First-principles data

crystal & case & method & remark & band velocity relative to the undoped band's (corrected for the array's band folding, at the Fermi surface) & spectral weight kept by the unfolded band (at the Fermi surface) [%] & share of the band on Ti (at the Fermi surface) [%] & share of the band on the replaced atom before doping (at the Fermi surface) [%] \\
\hline
In2O3 (Ia-3) with Ti on 1.56% of the In sites (4.8×10²⁰ cm⁻³) & periodic array of neutral dopants, site beside 6 O, at the undoped r2SCAN lattice, site symmetry 2, no spin-orbit coupling & r2SCAN & not checked against measurements; another form is close in energy, and other methods may prefer it & 0.97 & 98 & 0.8 & 0.9 \\